formula & space group & system & experiment & method & electron band mass [mₑ] \\
\hline
GeBi₄Te₇ & #164 & +2.4% [112̄0] uniaxial strain & GeBi4Te7 (P-3m1): electron mass = 0.27 m_e (298 K, conductivity mass, strongly degenerate n-type, plasma-edge reflectivity) & rev-vdW-DF2 & 0.11 \\
Y4MgZnSe8 & F-43m & - & - & PBE & 0.22 \\
SiO2 & Pna21 & +3% uniaxial strain along [001], other dimensions held & SiO2 (amorphous): electron mass = 0.5 m_e (film, tunnelling effective mass, thermally grown thin oxide, Fowler-Nordheim tunnelling) & PW91 & 0.83 \\
GaAl₃O₆ & #8 & - & - & r2SCAN & 0.39 \\